Computed values

At the GGA-PBEsol level, Ti2Fe2Co2AlGa (space group #115) (remark: without LO-TO splitting) shows a top optical phonon of 406 cm-1.

According to GGA-PBEsol, Hf2Zn3Si (space group #69) (remark: without LO-TO splitting) has a top optical phonon of 359 cm-1.